First-principles data

La3Ru2Zn9 in C2/m, Ca(La) (17-fold site), site fraction 1/6
functional: r2SCAN
cell length a: 13.12 Å
cell parameter along the b axis: 9.652 Å
c: 4.391 Å
mean distance between the dopant and its 17 nearest neighbours: 3.250 Å
ΔV/V (per-atom volumes): -0.561 %

MoSi3C4 in Cm
functional: PBEsol
mean atomic volume: 11.0 Å³ per atom

HfZr2CN2 in I4/mmm, (110) surface, 11.4 Å film
functional: LDA
D(E) averaged from about 0.2 eV below to about 0.2 eV above EF: 0.275 states/eV per atom

HfTiGe in I4/mmm
functional: WC
remark: doubtful: it includes the strain energy of another functional's geometry
E_f: -0.72 eV atom⁻¹

Ca3TaN3(001) surface in Cmcm, 12.7 Å thick film
functional: vdW-DF-cx
electron affinity: 2.91 eV

gallium(III) fluoride (GaF3) in R-3c, (10-10) surface, 7.2 Å thick film
functional: HSE06
computed direct band gap: 6.561 eV
experimental value: bulk GaF3 (R-3c): band gap = 9.8 eV

ScZnIn2(001) surface in Cmcm, 9.9 Å thick film
functional: PBEsol
E_vac − EF: 4.01 eV

TiSnSe4 in P-3m1
functional: r²SCAN+D3(BJ)
cell length a: 3.698 Å
c: 24.52 Å

Ga2Al6As5Sb3 in Cm, neutral V(Sb) (site 1 of 3), 48-atom supercell, referenced to the pure elements
functional: r2SCAN
E_form: 3.25 eV

La4Fe4Si5Ge3 in Cm
functional: PBEsol
mean atomic volume: 17.8 Å³ per atom

PtPd2Te6 in R-3, (11-20) surface, 10.5 Å film
functional: HISS
computed E_gap: 0.00 eV

Ca5Bi3O12 in P-62m, neutral Ca vacancy (7-fold site), 40-atom cell, from the pure elements
functional: PET-MAD-S 1.6 (machine-learned potential)
E_form: 7.22 eV

Hg2Zn2SeTe3 in P1
functional: PET-OMat-S+D3(BJ) (machine-learned potential)
mean atomic volume: 30.1 Å³ per atom

SrMgAu(010) surface in Pnma, 8.9 Å thick film
functional: PET-OMat-S (machine-learned potential)
surface energy γ: 0.59 J m-2

Mg3IrCu in Cmcm, (100) surface, 8.9 Å film
functional: HSE06
remark: doubtful
D(E) averaged from about 0.2 eV below to about 0.2 eV above EF: 0.376 states/eV per atom

Al2SSe2(100) surface in Imm2, 11.4 Å thick film
functional: HISS
valence band maximum below the vacuum level: 7.38 eV

Ba2Au3Sn4As in P-4m2, neutral V(Sn) (site 2 of 3), 30-atom supercell
functional: r²SCAN+SOC
D(E) averaged from about 0.4 eV below to about 0.4 eV above EF: 0.395 states/eV per atom

CdHgSSe in P3m1, neutral Se vacancy (site 2 of 3), 36-atom cell, from the pure elements
functional: AM05
remark: doubtful: it includes the strain energy of another functional's geometry
E_form: 1.87 eV

CaYAgAl in F-43m
functional: PET-OMat-S (machine-learned potential)
remark: without LO-TO splitting
maximum zone-center phonon frequency (no LO-TO splitting): 222 cm-1

Mg3La3Au2In(10-10) surface in P-62m, 19.6 Å thick film
functional: r²SCAN+SOC
D(E) averaged from about 0.2 eV below to about 0.2 eV above EF: 0.726 states/eV per atom

hexagonal gallium monotelluride, Ge(Te), site fraction 1/16
functional: MACE-MPA-0+D3(BJ) (machine-learned potential)
ΔE_sub: 1.51 eV

SrGeN2 in P21/c, neutral N vacancy (3-fold site), 32-atom cell, from the pure elements
functional: PET-OMat-S (machine-learned potential)
E_form: 1.75 eV

D022 NbAl3 in I4/mmm, (100) surface, 5.7 Å film
functional: rev-vdW-DF2
E_vac − EF: 4.56 eV

Ga9TeSe5S3 in P31m, middle pair
functional: r²SCAN+D3(BJ)
remark: doubtful: the reference from which the result counts may be unsound
energy change ΔE on forming the pair from isolated defects: -0.037 eV

ZrMoSi(001) surface in Pnma, 4.1 Å thick film
functional: PBEsol+DMFT
largest local d moment surviving at long times in the paramagnet: 0.216 μB
maximum equal-time d-shell moment: 1.813 μB
quasiparticle mass enhancement 1/Z: 1.097

Rb2KCu3AsP in R3m
functional: r²SCAN+D3(BJ)
remark: doubtful: it includes the strain energy of another functional's geometry
excess enthalpy over a mechanical mixture of R-3m Rb2KCu3As2 and R-3m Rb2KCu3P2: 0.294 meV atom⁻¹

Zr3S2Se4 in C2/m, sheet, 2-layer-thick film
functional: rVV10
electron affinity: 5.33 eV

Ag3HfF7 in Cm
functional: PBEsol
static dielectric constant ε0: 13.1

spinel magnesium indium selenide
functional: PBEsol
cell length a: 11.29 Å

Be2Si2As3P in C2
functional: GAM
aggregate compressional wave velocity VP: 6.652 km/s
vt (polycrystal): 4.167 km/s
Debye temperature from elastic constants: 514.2 K

MgZr, (001) film, thickness ≈ 10 Å, indexed as {100} in the underlying cubic cell, Ag substituted for the outermost Mg
functional: HSE06
E_vac − EF: 3.35 eV

TaNbCo2Cu2 in Cm, neutral Co(Nb) (next to 3 Co, 9 Cu, 1 Nb and 3 Ta), 36-atom supercell
functional: PBEsol
D(E) averaged from about 0.4 eV below to about 0.4 eV above EF: 1.120 states/eV per atom